## In₄Cu₂Au, (100) film, approximately 11 Å thick, indexed in the unit cell of the ordered structure
r2SCAN meta-GGA results
work function: 4.27 eV

## hexagonal V₄N₂PAs (space group No. 187), (112̄0) facet, 4.5 Å thick film
HSEsol results
work function: 4.55 eV

## monoclinic Sn₃Pb₃SeTe₅ (space group No. 10), (110) facet, 7.7 Å thick film
DFT (PBEsol) results
calculated band gap: 0.53 eV

## hexagonal AgHf₆Sb₂ (space group No. 189), (101̄0) facet, 20.0 Å thick film
r2SCAN meta-GGA results
mean distance to the nearest neighbour: 2.855 Å
distance between the film's outermost nuclei: 18.25 Å
shortest distance between two atoms: 2.702 Å

## monoclinic HfGe₃O₈ (space group No. 12), In substituting for Ge (In_{Ge}) (site 2 of 2), 1 in every 9 substituted
DFT (PBEsol) results
calculated widest gap near the Fermi level: 2.032 eV
calculated gap between filled and empty levels: 0.000 eV

## tetragonal TiZr₃N₄ (space group No. 139)
r2SCAN meta-GGA results
lattice constant a: 4.521 Å
lattice constant c: 9.006 Å
density: 6.812 g/cm³
mean distance to the nearest neighbour: 2.237 Å
shortest distance between two atoms: 2.210 Å

## monoclinic Al₂In₅P₄Sb₃ (space group No. 8), neutral In-on-Al antisite (In_{Al}) (next to 4 P), 42-atom supercell, referenced to the pure elements
GAM results
remark: doubtful: it includes the strain energy of another functional's geometry
formation energy: -0.64 eV

## tetragonal InAu₂Ni (space group No. 139), (100) facet, 6.1 Å thick film
HSE06 hybrid DFT results
work function: 4.69 eV

## tetragonal Ni₂Co (space group No. 139), Cu substituting for Co (Cu_{Co}), 1 in every 9 substituted
DFT (PBEsol) results
lattice constant a: 2.443 Å
lattice constant c: 10.45 Å
mean distance from the doped site to its 12 nearest neighbours: 2.463 Å
change in volume per atom: 0.343 %

## tetragonal BiPt₆Mg (space group No. 123), neutral Mg vacancy defect (Vac_{Mg}), 32-atom supercell, referenced to the pure elements
DFT (PBEsol) results
formation energy: 3.36 eV

## cubic AlCu₇ (space group No. 225), neutral Cu vacancy defect (Vac_{Cu}) (next to 2 Al and 10 Cu), supercell of 32 atoms, under copper-rich conditions
r2SCAN meta-GGA results
formation energy: 1.17 eV

## SrCa2PbTe4 (space group P2/m), Bi substituting for Te (next to 3 Ca, 1 Pb and 2 Sr), 1 in 16
DD-PBE0 results
net spin moment of the cell: 0.999 μB

## rhombohedral YLi₂O₆I (space group No. 148)
SevenNet-l3i5 (machine-learned potential) results
formation energy: -1.77 eV per atom

## trigonal Ni₇Ti₅ (space group No. 164), Pd substituting for Ni (Pd_{Ni}) (12-fold site), 1 in every 21 substituted
r2SCAN meta-GGA results
density of states within about 0.4 eV of the Fermi level: 1.167 states/eV per atom

## HfTaS3Se, Fe substituting for Ta in a sheet, 1 in 6
r2SCAN meta-GGA results
remark: doubtful
work function: 5.27 eV

## Mg2CdZnS4 (space group Cm)
DFT (PBEsol) results
hole mass (harmonic mean over directions): 0.527 m_e
shear modulus (Hill average): 20.05 GPa
Young's modulus (Hill average): 54.39 GPa
Poisson's ratio (Hill average): 0.356
longitudinal speed of sound in a polycrystal: 5.208 km/s

## Cs4AuHCl2 (space group P2/m), Te substituting for Cl (site 1 of 2), 1 in 8
r2SCAN+D4 results
calculated widest gap near the Fermi level: 2.311 eV
calculated gap between filled and empty levels: 0.279 eV

## tetragonal Ag₃Hf (space group No. 129), (100) facet, 4.8 Å thick film
DFT (PBEsol) results
density of states within about 0.2 eV of the Fermi level: 0.560 states/eV per atom

## orthorhombic SnCdPbTe₃ (space group No. 44), (010) facet, 12.6 Å thick film
DFT (PBEsol) results
density of states within about 0.2 eV of the Fermi level: 0.076 states/eV per atom

## Rh4NiZn, (100) film, about 13 Å thick (on the ordered crystal's own axes), with Fe for the outermost Ni
HSE06 hybrid DFT results
magnetic moment: 0.99 μB per atom

## monoclinic Sb₆Se₆Te₂S (space group No. 8)
r2SCAN+D3(BJ) results
electron effective mass: 0.23 electron masses

## Sn₄AuCo, (10-10) film, approx. thickness: 8 Å, orientation: {211} (parent cubic basis), substitution: In for outermost Sn
BEEF-vdW results
remark: doubtful: a label or description may not fit the structure that was computed
density of states within about 0.2 eV of the Fermi level: 0.611 states/eV per atom

## monoclinic cesium plutonyl chloride (space group No. 12), (001) facet, 5.9 Å thick film
DFT (PBEsol) results
mean distance to the nearest neighbour: 2.482 Å
distance between the film's outermost nuclei: 3.092 Å

## Sr3CaZn2 (space group P4mm), (110) surface, 8.1 Å film
HSE06 hybrid DFT results
remark: doubtful: it includes the strain energy of another functional's geometry
surface energy: 0.46 J/m²